Formula & Symmetry & System & Theory & Result \\
\hline
Ca$_{2}$Si$_{2}$As$_{3}$Br$_{3}$(010) surface & Cm, no. 8 & 8.2 Å film & DFT-LDA & IP 5.51 eV \\
ordered HfSn$_{0.5}$Si$_{0.5}$O$_{4}$ & I$\bar{4}$m2, no. 119 & vanadium incorporated on the hafnium sublattice (4-fold site), 1 in 4 & GGA-PBE & calculated max. energy gap near E$_{F}$ 1.186 eV; calculated ε(lowest unoccupied) − ε(highest occupied) 0.000 eV \\
WO$_{3}$ (tungsten trioxide) & P4/nmm, no. 129 & neutral hydrogen at an interstitial site (H$_{i}$), 32-atom cell & SCAN & net spin magnetization integrated over the cell 1 μ_B; maximum local spin moment 0.380 μ_B \\
MnVO3 & R3c & - & r²SCAN & formation energy per atom -2.40 eV per atom \\